Simulation summary

PET-MAD, on structures that it relaxed and DFT didn't predicts that the RuAl2(001) surface [I4/mmm] (remark: on (001), C next to Al and Ru, O to Al) has a barrier to splitting adsorbed CO by a learned potential, which relaxed the structures of 0.70 eV and an energy of CO's fragments side by side by a learned potential, which relaxed the structures of -1.36 eV.